{"formula": "Rb2Au3 intermetallic", "sg": "Immm", "xc": "r2SCAN", "EFG V_zz (Rb) [×10²¹ V/m²]": -5.00, "Rb-site field-gradient asymmetry parameter": 0.31, "absolute value of the nuclear quadrupole coupling constant of rubidium [MHz]": 16.2, "position of the highest-frequency peak in the rubidium NQR spectrum [MHz]": 8.21}
{"formula": "C6H15NO4", "sg": "C2", "xc": "r²SCAN+rVV10", "remark": "elastically unstable", "C46 [GPa]": -3.0}